Simulation summary

VInSi₂S₂ in P4mm
functional: PBE
net magnetization: 0.1 μB per atom